Simulation summary

| Crystal | Space group | Case | Theory | Calculated smallest valence-to-conduction band gap at the same k-point [eV] |
|---|---|---|---|---|
| trigonal BeZnTe2 | #156 | -0.75% (0001) biaxial strain | r²SCAN | 2.378 |